Computed values

Task: estimate the r²SCAN result for Mo on Ga's site in zinc-blende GaAs [F-43m].
Answer: d_NN(Mo–As) at q = +1 2.48 angstrom, molybdenum displacement from the lattice site in the +1 charge state 0.09 angstrom, d_NN(Mo–As) at q = -1 2.42 angstrom and molybdenum displacement from the lattice site in the -1 charge state 0.01 angstrom